Simulation summary

crystal & method & remark & calculated pressure [GPa] \\
\hline
melt-quenched amorphous B₀.₇₄H₀.₁₈N₀.₀₈ (2.446 g/cc) & r2SCAN+rVV10 & a learned potential made the glass; the glass is under strong stress & 14.3 \\